First-principles data

HfO2 (Pca21), C on O's site next to C on O's site, charge -1, at a 4-fold site of O, C1 symmetry by HSE06 at r2SCAN's lattice -> C-C bond distance at the defect site 1.478 Å